compound; space group; case; theory; remark; result
wurtzite gallium nitride; P6_3mc, #186; N(i)-Ge(Ga) associate, charge 0, Cs symmetry, local vibrational mode: the highest of 5, mainly a stretch of N-N; PBEsol at r2SCAN's lattice; -; harmonic frequency 1114 cm⁻¹
cubic yttrium oxide; Ia-3, #206; point defect N(O), q = +3, S = 1, approximate C1 symmetry; DD-PBE0 on HSE06 geometries; "such values missed their lab check; this charge is never the stable one; not corrected for spin contamination"; "spin-spin contribution to the zero-field splitting D 37237 MHz; spin-spin ZFS parameter abs(E_SS) 247 MHz"
amorphous SiO2 film surface with an areal OH density of 4.1/nm²; -; reaction O-H* + BuCCH → O-(BuCCH·H)* (BuCCH = 1-hexyne), 1.45 nm² surface unit cell, gas-phase pressure of 10 Pa; transition-state theory on r2SCAN+rVV10; "this method missed its lab check on sticking probabilities; one patch of a glass that a learned potential made; the slab has a lower form"; "Arrhenius E_a of the reaction from the adsorbed state at 250 °C 1.35 eV; log10 of the prefactor of the reaction from the adsorbed state in s⁻¹ at 250 °C 11.5; log10 of the rate constant from the adsorbed state in s⁻¹ at 250 °C -1.5; log10 of the reverse rate constant in s⁻¹ at 250 °C -7.3; decadic logarithm of the reaction probability per incident molecule at 250 °C -10.6"
gadolinium-doped HfO2 in the polar Pca2_1 phase, Gd on 6.25% of cation sites with compensating V_O on 1.56% of O sites; -; (001) thin film under 0% epitaxial strain, equal biaxial, one Hf30Gd2O63 SQS supercell, single-domain, Cartesian 1 along the longest lattice vector of the polar cell, 3 along +P with fluorite as the zero of polarization; DFT (PBEsol); not checked against measurements; d33,f along the film normal -3.58 pm/V
zincblende ZnO with 25% Be cation substitution; -; zero stress, one Zn36Be12O48 special quasirandom structure (SQS); r2SCAN+rVV10; not checked against measurements; lattice parameter a 4.344 Å
Au substitutional at the W site of freestanding single-layer 2H-WS2; -; -; r2SCAN+rVV10+SOC; such values missed their lab check; "double acceptor level (−/2−) above E_v 2.30 eV; double acceptor level (−/2−) below E_c -0.59 eV; CTL (-1/-2) w.r.t. vacuum -3.42 eV"
a-InGaO (In:Ga = 1:1); -; "O atom (neighbours Ga at 1.87 Å (which has 3 O), Ga at 1.94 Å (5 O), In at 2.27 Å (5 O); 3.38 Å from the defect) at an O vacancy (charge +1; the missing O was bonded to 1 In and 2 Ga; nearest metals Ga at 1.9 Å, Ga at 2.0 Å, In at 2.5 Å, In at 2.9 Å and Ga at 3.2 Å)"; HSE06 on r2SCAN geometries; "not checked against measurements; a learned potential made the glass; it may ionize in a larger cell; this form is never the stable one in HSE06"; "¹⁷O isotropic hfcc -37.1 MHz; smallest-magnitude principal value of the ¹⁷O hyperfine tensor -25.2 MHz; ¹⁷O hyperfine coupling A_yy (intermediate-magnitude principal value) -25.7 MHz; largest-magnitude principal component of the oxygen-17 hyperfine interaction -60.5 MHz"
unimolecular gas-phase decomposition of Ru(CO)4(NH3) to Ru(CO)4 + NH3; -; -; PBE0-D3(BJ)//ωB97X-D3(BJ); not checked against measurements; D_0 0.91 eV
antipolar orthorhombic (Pbca) HfO2 doped with 6.25 cat.% Ce; -; film constrained in plane to the (111) net of the polar phase, biaxially strained by -3%, own lowest-energy orientation, alloy modeled by one Hf30Ce2O64 SQS; DFT (r2SCAN); not checked against measurements; energy difference from the polar Pca2_1 film, E − E_film(Pca2_1) -13.5 meV per formula unit
isolated neutral Ge–La diatomic system; -; lowest-energy spin-unrestricted solution found; scalar-relativistic r2SCAN; -; "expectation value of the total spin-squared operator S² at r = 0.7 Å 8.77; expectation value of the total spin-squared operator S² at r = 0.8 Å 0.78; expectation value of the total spin-squared operator S² at r = 0.9 Å 0.75; expectation value of the total spin-squared operator S² at r = 1 Å 0.76; expectation value of the total spin-squared operator S² at r = 1.1 Å 0.76; expectation value of the total spin-squared operator S² at r = 1.2 Å 0.76"
dissociative ionization of gaseous IrBr(CO)3 by electron impact to give IrBr(CO)2 + CO⁺ + 2 e⁻; -; -; ωB97M-V//ωB97X-D3(BJ); not checked against measurements; thermochemical threshold at 0 K 15.73 eV
Sc at the Σ5 (210)[001] symmetric tilt grain boundary in fcc Ir; -; replacing Ir, 3.03 solute atoms per nm²; r2SCAN + Landauer transport; "this method missed its lab check on pure metals' clean boundaries; may not be converged"; "Δγ_GB (specific resistance change from the clean GB) 0.175 fΩ m²; ASR (area-specific resistance) 0.630 fΩ m²; ⟨R⟩, average electron reflection probability 56.4 %; areal Landauer conductance 0.8939 ×10¹⁵ S/m²"
*SiHN(C(CH3)(NCH3))(CH3) dissociation to *Me-amd + *SiH on the Si termination of IrSi(011) (unit cell with b < a < c); -; Me-amd: N,N'-dimethylacetamidinate; harmonic transition-state theory on optB88-vdW//rev-vdW-DF2; "the same calculation in rev-vdW-DF2 missed its lab check on barriers; the saddle has no imaginary mode on a rigid slab"; "log10 of the forward rate coefficient in s⁻¹ at 200 °C 3.2; log10 of the forward rate coefficient in s⁻¹ at 300 °C 4.8; log10 of the forward rate coefficient in s⁻¹ at 400 °C 5.9; log10 k_b (s⁻¹ per site, unit coverages) at 300 °C 8.3"
Ru deposition on an Ru(0001) substrate by thermal ALD with sequential exposures to RuH2(PF3)4 and then O2; -; doses: 10 Pa for 2 s then 100 Pa for 10 s, with 5 s purges; a mean-field microkinetic model on RPBE//rev-vdW-DF2 (worse than guessing on published processes); "this model missed its lab check; etching; that may be false, as this functional puts deposition too far uphill; etching may be this functional's error"; net growth per cycle (GPC) of Ru at 400 °C -1.2 atoms/nm²
β-silicon nitride; -; O(N)-C(Si) associate, charge +1, Cs symmetry, local vibrational mode: the 3rd highest of 3, in a phonon gap; DFT (r2SCAN); "its lab check passed, but had no case like this; may lie within the host's longitudinal optical band"; "harmonic frequency 758 cm⁻¹; vibrational frequency in the harmonic approximation with the defect's C labelled as ¹³C rather than ¹²C 755 cm⁻¹; harmonic vibrational frequency with ¹⁸O substituted for ¹⁶O at the defect O atom 755 cm⁻¹"
hydroxylated monoclinic HfO2(-111) surface (2.3 terminal OH/nm², 2.3 bridging OH/nm²); -; "C atom (in C10H24MoN3; bonded to 3 H and C; 3.7 Å above the adsorbate-free surface's top heavy atom; one of 3 alike) of the adsorbed product of the step O-H* + Mo(NtBu)2(NMe2)2 → O-Mo(NtBu)2(NMe2)* + HNMe2, at a coverage of 0.76/nm²"; PBEsol ΔSCF on r2SCAN+rVV10 geometries; "its lab check passed, but had no case like this; the product may have lower forms"; C 1s binding energy (referenced to the vacuum level of the adsorbate-free surface, calibrated to one measured line) 290.15 eV